DFT results

reaction W(CH3C(CH2)(CH3)N)((CH3)3CN)(N(CH3)2)2* → W((CH3)3CN)(N(CH3)2)2* + CH3C(CH2)(CH3)N* on W(110) by r2SCAN+rVV10//rev-vdW-DF2 (remark: the same calculation in rev-vdW-DF2 missed its lab check; no saddle, as the path falls straight to the products) → energy barrier of the proposed pathway from the adsorbed reactant 0.19 eV
NiF2(ads) → NiF(ads) + F(ads) on Ni-terminated δ-Ni2Si(100) (axes b < a < c) by RPBE//rev-vdW-DF2 (remark: a pose with a barely broken bond is lower; no saddle, as the path falls straight to the products) → energy barrier of the proposed pathway from the adsorbed reactant 0.01 eV
Mo(PF2)(PF3)* → Mo(PF2)* + PF3* on Mo(110) by RPBE//rev-vdW-DF2 (remark: no saddle was found on the path) → energy barrier of the proposed pathway from the adsorbed reactant 0.40 eV
reaction Al(CH3)3* → Al(CH3)2* + CH3* on Al/Ni-terminated NiAl(110) precovered with 8.5 CO per nm², A = 0.94 nm² by optB88-vdW//rev-vdW-DF2 (remark: the same calculation in rev-vdW-DF2 missed its lab check on clean surfaces' barriers; it may split as it lands; the barrier may be far too high, as the top wasn't joined to the reactant; no saddle, as the path falls straight to the products) → energy barrier of the proposed pathway from the adsorbed reactant 0.25 eV
SiHBr3* → SiBr3* + H* on the Si-terminated C54-TiSi2(111) surface by RPBE//rev-vdW-DF2 (remark: no saddle, as the path falls straight to the products; the reactant is unbound in this method, so this means little) → energy barrier of the proposed pathway from the adsorbed reactant 0.19 eV
the reaction Rh(PF3)3* → Rh(PF3)2* + PF3* on Rh(111) by rev-vdW-DF2 (remark: this method missed its lab check; a bond is so stretched that an adsorbate may be little more than its pieces; the path may not begin at the reactant's pose; no saddle, as the path falls straight to the products; the top lies below the separated reactants or products) → energy barrier of the proposed pathway from the adsorbed reactant -0.01 eV
reaction Ru(CH3C(O)CHC(CH2)O)(acac)(CO)2* → Ru(acac)(CO)2* + CH3C(O)CHC(CH2)O* on Ru(0001) precovered with 15.7 Si per nm², 1.59 nm² cell, acac: acetylacetonate by rev-vdW-DF2 (remark: this method missed its lab check on clean surfaces' barriers; an adsorbed state may be short-lived; the search may have missed a lower arrangement of the layer; the barrier may be far too high, as the top wasn't joined to the reactant; no saddle, as the path falls straight to the products; further bonds break past the saddle) → energy barrier of the proposed pathway from the adsorbed reactant 0.49 eV
surface reaction I2* → 2 I* over the Si-terminated (111) plane of NiSi2 by optB88-vdW//rev-vdW-DF2 (remark: the same calculation in rev-vdW-DF2 missed its lab check; no saddle was found on the path; the top lies below the separated reactants or products) → energy barrier of the proposed pathway from the adsorbed reactant -0.03 eV, top of the proposed energy profile, with the gas-phase reactant as the zero of energy -1.02 eV